formula, symmetry, case, method, density of states within about 0.2 eV of the Fermi energy [states/eV per atom]
Cu3AsTe4, I-42m, on the lattice of Cu3SbTe4, DFT (r2SCAN), 0.384